First-principles data

With LDA, we obtain for orthorhombic BaSeS (Cmcm, #63) a reciprocal of the direction-averaged inverse hole effective mass of 0.477 m₀.
With r2SCAN, we obtain for AgAuAl2O4 (P-3m1) (2 + 2 superlattice) a reciprocal of the direction-averaged inverse hole effective mass of 0.920 m₀.
Calculations on trigonal BaSrAg$_{2}$Sb$_{2}$ (P$\bar{3}$m1, #164) with r2SCAN (remark: doubtful: the gap is so narrow that the bands may be inverted) yield a reciprocal of the direction-averaged inverse hole effective mass of 0.092 m₀.
With PBEsol, we obtain for KLiTlTaSe4 (I222) a reciprocal of the direction-averaged inverse hole effective mass of 0.949 m₀, a G$_{Hill}$ of 9.91 GPa, a VRH-averaged elastic modulus E of 25.99 GPa, a Poisson's ratio (Voigt–Reuss–Hill average) of 0.311 and a longitudinal wave velocity of the polycrystalline aggregate of 2.497 km/s.
With r2SCAN+D3(BJ), we obtain for monoclinic ordered Al$_{0.25}$In$_{0.75}$Se$_{2}$ (Cm, #8) a reciprocal of the direction-averaged inverse hole effective mass of 0.598 m₀ and a max. Γ phonon freq. (computed cell) of 315.5 cm⁻¹.
Calculations on Sr2SI2 (P-3m1) with rVV10 yield a reciprocal of the direction-averaged inverse hole effective mass of 0.641 m₀, a G$_{Hill}$ of 11.28 GPa, a VRH-averaged elastic modulus E of 28.97 GPa, a single-crystal elastic constant C11 of 44.81 GPa and a single-crystal elastic constant C12 of 14.73 GPa.
Calculations on Mg5HgO6 (P-3m1) with rSCAN (remark: doubtful) yield a reciprocal of the direction-averaged inverse hole effective mass of 1.166 m₀.
With PBEsol+U, we obtain for H4FeO2Br2 (C2/m) a reciprocal of the direction-averaged inverse hole effective mass of 2.936 m₀ and a highest spin moment of any atom of 3.697 Bohr magnetons.